Simulation summary

Crystal & Symmetry & Functional & Energy separation ΔE to the next valence band [eV] \\
\hline
BeP2O6 & P2_1/c & DFT-r2SCAN & 0.00 \\
C10H10BaO8S2 & C2/c & r²SCAN+rVV10 & 0.00 \\
In2Te2Se & Cc & r²SCAN+rVV10 & 0.01 \\
KLiNd2Mo4O16 & C2/c & DFT-r2SCAN & 0.00 \\
CsAgTeF6 & P1 & DFT-r2SCAN & 0.50 \\
C12H8N2O4S2 & C2/c & r²SCAN+rVV10 & 0.00 \\
NaSr3Y(PO4)3F & P-3 & DFT-r2SCAN & 0.00 \\
Rb2BiWO4(PO4) & Ibca & DFT-r2SCAN & 0.00 \\
HoOCl & P4/nmm & DFT-r2SCAN & 0.00 \\
SrNi4P6 & C2/c & DFT-r2SCAN & 0.07 \\
GaSbCl6 & P2_1/c & r²SCAN+rVV10 & 0.00 \\
TlSbCl6 & C2/c & r²SCAN+rVV10 & 0.00 \\
Rb2Si2O5 & C2/c & DFT-r2SCAN & 0.00 \\
AlN & Fm-3m & DFT-r2SCAN & 0.00 \\
Cs3Ca2CdF9 & P-3m1 & DFT-r2SCAN & 0.00 \\
Ge8Te7Se & R3m & r²SCAN+rVV10 & 0.15 \\
Na3AlP3O9N & P2_13 & DFT-r2SCAN & 0.00 \\
defect chalcopyrite ZnAl2Se4 & - & DFT-r2SCAN & 0.00 \\
PaCl4F & I4/m & r²SCAN+rVV10 & 0.15 \\
ZrNb6Cl18 & R-3 & r²SCAN+rVV10 & 1.11 \\
C15H13N5O2 & Pc & r²SCAN+rVV10 & 0.00 \\
C13H11Cl2N2Sb & P21/m & r²SCAN+rVV10 & 0.00 \\
apatite-type Ca5V3O12Cl & - & DFT-r2SCAN & 0.00 \\
Cs3CaMg2Br9 & P-3m1 & r²SCAN+rVV10 & 0.00 \\
Y4Ti3O12 & P-1 & DFT-r2SCAN & 0.05 \\
FrVN2 & Fd-3m & DFT-r2SCAN & 0.00 \\
BaBiCuTe3 & P2_1/m & r²SCAN+rVV10 & 0.29 \\
TlScSe2 & R-3m & r²SCAN+rVV10 & 0.95 \\
LiPb2BrCl4 & C2/m & r²SCAN+rVV10 & 0.46 \\
KCaI3 & Cmcm & r²SCAN+rVV10 & 0.00 \\
chalcopyrite BeSnP2 & - & DFT-r2SCAN & 0.00 \\
PbTiF6 & R-3m & DFT-r2SCAN & 0.29 \\